According to r2SCAN meta-GGA, Zn segregant at the Σ11 (113)[1-10] STGB in fcc Ir (solute coverage of one atom per 0.86 nm²) (remark: this method missed its lab check) has a ΔE_seg for the most stable segregation site, bulk Ir substitutional reference (negative = attractive) of -0.25 eV. According to RPBE, O at the Ir(111)/3C-SiC(111) coincidence interface with Si-terminated SiC (areal solute density 1/0.77 nm⁻², commensurate 4:3 surface cells, θ = 30°, ε(SiC) = 1.9%, 1.9%) (remark: not checked against measurements; an idealized interface, with no sites tried inside the SiC) has a ΔE_seg for the most stable segregation site, bulk Ir substitutional reference (negative = attractive) of -2.38 eV.